Ag2InSn [Cmmm]
functional: PBE
heat of formation: 0.04 eV/atom

Sn2CGe [P-4m2]
functional: PBE+D3
remark: doubtful: it includes the strain energy of another functional's geometry
heat of formation: 0.63 eV/atom

Al3N2Sb [P3m1]
functional: PBEsol
heat of formation: -0.81 eV/atom

Mn3SnN [R-3m]
functional: RPBE
remark: doubtful: it includes the strain energy of another functional's geometry
heat of formation: -0.15 eV/atom